First-principles data

- Y<sub>3</sub>Sc<sub>4</sub>GaN<sub>8</sub> [Pmmm, No. 47], -2% axial strain in the [100] direction: r2SCAN strain energy 5.447 meV atom⁻¹, σ (uniaxial, tension positive) -7.046 GPa
- NaLi7O4 [Cm], +1% biaxial strain in the (010) plane, other dimensions held: PBE strain energy 0.874 meV atom⁻¹, mean in-plane stress (negative in compression) 1.447 GPa
- FeB-type zirconium monosilicide, +1.5% biaxial strain parallel to (001): PET-OMat-S (machine-learned potential) strain energy 6.672 meV atom⁻¹, mean in-plane stress (negative in compression) 3.945 GPa
- Zn<sub>2</sub>GeSiN<sub>4</sub> [P2<sub>1</sub>, No. 4], [100] axis strained by -3%, remaining dimensions unchanged: MACE-MPA-0 (machine-learned potential) strain energy 10.31 meV atom⁻¹, σ (uniaxial, tension positive) -9.956 GPa
- TiMoS<sub>3</sub>Se [P3m1, No. 156], -0.5% axial strain in the [11-20] direction: LDA strain energy 0.222 meV atom⁻¹, σ (uniaxial, tension positive) -0.700 GPa
- CsCuBr<sub>3</sub> (cesium tribromocuprate(II)) [C222<sub>1</sub>, No. 20], -1% biaxial strain parallel to (010): r2SCAN strain energy 0.662 meV atom⁻¹, mean in-plane stress (negative in compression) -0.291 GPa
- HfTiSn<sub>3</sub>S<sub>5</sub>Se<sub>5</sub> [P3m1, No. 156], under biaxial strain of -2.25% in the (0001) plane, other dimensions fixed: PBE0 (remark: doubtful: it includes the strain energy of another functional's geometry) strain energy 24.49 meV atom⁻¹
- Sc<sub>5</sub>PtSb<sub>3</sub> [P6<sub>3</sub>/mcm, No. 193], +3% biaxial strain parallel to (0001): MACE-MPA-0 (machine-learned potential) strain energy 19.63 meV atom⁻¹, mean in-plane stress (negative in compression) 4.634 GPa
- rock-salt ScN [Fm-3m], -2.25% biaxial strain in the (001) plane, other dimensions held: PBE strain energy 20.43 meV atom⁻¹, mean in-plane stress (negative in compression) -12.98 GPa
- WMo<sub>3</sub>SSe<sub>7</sub>, 2D sheet, both in-plane lattice constants changed by -1%: Stillinger-Weber (force field) strain energy 2.752 meV atom⁻¹, mean in-plane stress (σ<sub>xx</sub> + σ<sub>yy</sub>)/2 (negative in compression) -1.445 N/m
- rock salt silver(I) chloride [Fm-3m, No. 225], +2% biaxial strain parallel to (001): LDA strain energy 3.646 meV atom⁻¹, mean in-plane stress (negative in compression) 1.497 GPa
- LaLuO<sub>3</sub> (lanthanum lutetium oxide) [P3m1, No. 156], +2% biaxial strain parallel to (0001): PET-OMat-S (machine-learned potential) strain energy 9.041 meV atom⁻¹, mean in-plane stress (negative in compression) 4.801 GPa
- SnGeSi12 [R3m], +1.5% biaxial strain in the (0001) plane, other dimensions held: GFN1-xTB (tight binding) strain energy 5.587 meV atom⁻¹, mean in-plane stress (negative in compression) 2.538 GPa
- ordered Na<sub>0.5</sub>Li<sub>0.5</sub>S [P6<sub>3</sub>/mmc, No. 194], under biaxial strain of +2.25% in the (0001) plane, other dimensions fixed: SevenNet-l3i5+D3(BJ) (machine-learned potential) strain energy 5.192 meV atom⁻¹, mean in-plane stress (negative in compression) 1.907 GPa
- Pt<sub>2</sub>IrNiSi<sub>4</sub> [Pm, No. 6], -1.5% axial strain in the [001] direction: PET-MAD-S 1.6 (machine-learned potential) strain energy 1.883 meV atom⁻¹, σ (uniaxial, tension positive) -2.852 GPa
- ordered Sn<sub>0.375</sub>Si<sub>0.625</sub> [R3m, No. 160], +0.8% biaxial strain parallel to (0001): MACE-MPA-0 (machine-learned potential) strain energy 1.280 meV atom⁻¹, mean in-plane stress (negative in compression) 0.983 GPa
- TaNbN2 [P-6m2], -3.6% biaxial strain in the (0001) plane, other dimensions held: MACE-MPA-0 (machine-learned potential) strain energy 90.33 meV atom⁻¹, mean in-plane stress (negative in compression) -39.96 GPa
- ordered MoS<sub>0.75</sub>Se<sub>1.25</sub> [P3m1, No. 156], +1.6% biaxial strain parallel to (0001): GFN1-xTB (tight binding) (remark: doubtful: it relaxed to a cell whose proportions differ from the given one's by over 8%) strain energy 4.952 meV atom⁻¹, mean in-plane stress (negative in compression) 2.496 GPa
- Ba<sub>2</sub>BiTaO<sub>6</sub> [R-3, No. 148], +0.8% biaxial strain parallel to (0001): SevenNet-0+D3(BJ) (machine-learned potential) strain energy 1.329 meV atom⁻¹, mean in-plane stress (negative in compression) 1.673 GPa
- corundum-type indium sesquioxide [R-3c, No. 167], sheared by +1.5% between the [1-100] and [0001] axes: PET-MAD-S 1.6 (machine-learned potential) strain energy 0.591 meV atom⁻¹, shear stress 0.999 GPa
- ilmenite-type MnSnO3 [R-3], +3% biaxial strain in the (0001) plane, other dimensions held: rigid-ion Morse (force field) strain energy 23.48 meV atom⁻¹, mean in-plane stress (negative in compression) 9.641 GPa
- half-Heusler YNiBi [F-43m], +3% biaxial strain in the (001) plane, other dimensions held: PBEsol strain energy 24.84 meV atom⁻¹, mean in-plane stress (negative in compression) 5.752 GPa
- ordered Mg<sub>0.25</sub>Cd<sub>0.75</sub>O [P3m1, No. 156], -1% axial strain in the [0001] direction: LDA strain energy 0.338 meV atom⁻¹, σ (uniaxial, tension positive) -0.688 GPa
- ZrNb<sub>2</sub>MoN<sub>4</sub> [P-3m1, No. 164], +2% biaxial strain parallel to (11-20): PBEsol (remark: doubtful) strain energy 16.44 meV atom⁻¹
- FeCoPdNi [Pmmm, No. 47], -1.5% axial strain in the [010] direction: SevenNet-l3i5 (machine-learned potential) strain energy 0.973 meV atom⁻¹, σ (uniaxial, tension positive) -1.684 GPa
- In<sub>4</sub>Ga<sub>3</sub>As<sub>7</sub> [R3m, No. 160], under biaxial strain of -3% in the (0001) plane, other dimensions fixed: SevenNet-l3i5+D3(BJ) (machine-learned potential) strain energy 20.36 meV atom⁻¹, mean in-plane stress (negative in compression) -4.341 GPa
- RbAlSiO<sub>4</sub> [P6<sub>3</sub>, No. 173], +3% axial strain in the [11-20] direction: PBE strain energy 3.751 meV atom⁻¹, σ (uniaxial, tension positive) 2.776 GPa
- LiH (lithium hydride) [Fm-3m, No. 225], +1% biaxial strain parallel to (001): PBEsol strain energy 0.473 meV atom⁻¹, mean in-plane stress (negative in compression) 0.936 GPa
- HfNb<sub>2</sub>TiC<sub>4</sub> [C2/m, No. 12], -0.5% biaxial strain parallel to (100): MACE-MPA-0 (machine-learned potential) strain energy 0.998 meV atom⁻¹, mean in-plane stress (negative in compression) -2.819 GPa
- Cu<sub>2</sub>Al<sub>2</sub>SbPCl<sub>2</sub> [C2, No. 5], +0.8% biaxial strain parallel to (100): PET-OMat-S (machine-learned potential) strain energy 0.844 meV atom⁻¹, mean in-plane stress (negative in compression) 0.632 GPa
- ordered GaTe₀.₂₅Se₀.₂₅S₀.₅ [P3m1], -0.8% (0001) biaxial strain: PBE+D3(BJ) strain energy 1.240 meV atom⁻¹, mean in-plane stress (negative in compression) -0.924 GPa
- tetragonal zirconium oxide, +2% axial strain in the [110] direction: rigid-ion Morse (force field) (remark: doubtful) strain energy 8.497 meV atom⁻¹, σ (uniaxial, tension positive) 12.29 GPa